Calculated properties

Q: What does HSE give for titanium substituting for aluminum complexed with lithium substituting for aluminum in AlN (lowest-energy configuration for each charge state) (remark: not checked against measurements)?
A: The transition level above valence band (-1/-2) is 4.55 eV, the pressure coefficient of the transition level's height above the valence band (-1/-2) is 18 meV/GPa and the pressure coefficient of the transition level's depth below the conduction band (-1/-2) is 25 meV/GPa.

Task: estimate the transition-state theory on rev-vdW-DF2//r2SCAN+rVV10 result for the reaction MoCl5 → MoCl4* + Cl* at a full inhibitor layer of trimethoxy(phenyl)silane (bound by SiPh(OMe)3 → SiC9H13O3* + ½ H2; 1.3 per nm²), less one molecule per cell, on clean W(110) surface (surface cell area 1.48 nm², p = 10 Pa) (remark: not checked against measurements; an unconfirmed saddle; with estimated vibrations).
Answer: Arrhenius activation energy of the reaction from the adsorbed state (400 °C) 0.17 eV, log10 of the rate constant of the reaction from the adsorbed state in s⁻¹ (400 °C) 11.9 and log10 of the forward rate per site in s⁻¹, ignoring the reverse reaction (400 °C) 4.1

Task: estimate the HSE result for sulfur substituting for oxygen in MgO (lowest-energy configuration for each charge state) (remark: the supercell may bias an open shell's anisotropy; a charge isn't stable at this strain; not checked against measurements).
Answer: transition level above the valence band top at +2% biaxial strain in the (001) plane in the most favourable orientation (+1/0) 0.566 eV

Task: estimate the r²SCAN result for a freestanding 0.62-nm-diameter nanowire oriented along the [110] direction of tetragonal Al$_{2}$Cu (I4/mcm, No. 140) (Al$_{12}$Cu$_{6}$ per period, 18 atoms in total).
Answer: share of the bulk's bonds lost in the ideal cut (bonds of up to 3.06 Å) 36 % and share of undercoordinated atoms in the ideal cut 89 %

Task: estimate the PBEsol on r2SCAN geometries result for the recoil ejection of SiH2 from the surface of Si(111), with one H on each top Si atom, then modified (added H: 3.5 per nm²) (kick along the outward normal to the group SiH2 as a whole, which has 2 Si-Si bonds to the surface and whose Si lies 0.94 Å below the highest atom, 1.15 nm² cell at 0 K) (remark: the same calculation in r2SCAN missed its lab check on differences between elements' cohesive energies).
Answer: frozen-atom removal energy (to take neutral SiH2 far away with every atom frozen) 5.05 eV

Task: estimate the r2SCAN+rVV10 on rescaled rev-vdW-DF2 geometries result for substitutional Cu at a site 2.2 Å below the Ta(110) surface (remark: the same calculation in rev-vdW-DF2 missed its lab check on pure metals).
Answer: substitution energy (Cu taken from solid Cu, Ta returned to solid Ta) 1.01 eV and segregation energy (from the like site 4.6 Å deep, negative if this site is favored) 0.30 eV

Task: estimate the r2SCAN + SOC result for orthorhombic PdYSi (Pmmn, No. 59) (structure optimized with r2SCAN, axes chosen so that b > c > a).
Answer: mean Fermi velocity 5.09 ×10⁵ m/s

Q: What does HSE give for lead substituting for aluminum in AlAs?
A: The distance from the Pb atom to its nearest neighbour, As (charge +1) is 2.64 Å, the displacement of the Pb atom from the lattice site (charge +1) is 0.09 Å, the distance from the Pb atom to its nearest neighbour, As (charge -1) is 2.74 Å and the displacement of the Pb atom from the lattice site (charge -1) is 0.85 Å.

Q: What does HSE06-D3(BJ)//r2SCAN+rVV10 give for the reaction GaH(g) + H* → GaH2* (insertion in a surface bond) at a surface N atom on H-covered (000$\bar{1}$) surface of GaN (θ(H) = 3/4, in-plane cell area 1.05 nm²) (remark: not checked against measurements)?
A: The adsorption energy before reaction (negative if bound) is -1.64 eV and the reaction energy (from the separated reactants to the product) is -1.71 eV.

Task: estimate the DD-r2SCAN result for fluorine substituting for oxygen in monoclinic ZnGaInO$_{4}$ (P2/m, No. 10) (cations ordered, energetically most favourable configuration at each charge) (remark: not checked against measurements).
Answer: relaxation volume (charge +1, Fermi level at the valence band top) 3.7 Å³, relaxation volume (charge +1, Fermi level at the conduction band bottom) 7.4 Å³, slope of the formation energy with tensile biaxial strain in the (001) plane (charge +1, Fermi level at the valence band top) 38 meV/% and slope of the formation energy with tensile strain under uniaxial stress along [100] (charge +1, Fermi level at the valence band top) 3 meV/%

Task: estimate the RPBE//r2SCAN+rVV10 result for the reaction O-H* + AlEt3 → O-AlEt2* + C2H6 (first ligand exchange) on hydroxylated α-Al2O3(0001), with 15.3 bridging OH per nm² (1.37 nm² cell) (remark: not checked against measurements).
Answer: adsorption energy before reaction (negative if bound) 0.02 eV, reaction energy (from the separated reactants to the separated products) -1.35 eV, reaction energy (from the separated reactants to the separated products, at the best site found) -1.68 eV, reaction energy (from the separated reactants to the adsorbed products, before desorption) -1.11 eV and desorption energy of the gaseous product -0.25 eV

Q: What does RPBE-D3//r2SCAN+rVV10 give for InCl3 adsorbed on fluorinated monoclinic HfO2(-111), with 18.3 F per nm² (coverage 0.76 per nm², intact) (remark: not checked against measurements; partly dissociated, with a bond stretched by over 18%; counts from the monomer, though the vapour can be largely dimers; the surface is metastable, as it has a lower form; a bond of the surface opens)?
A: The adsorption energy (negative if bound) is -0.50 eV.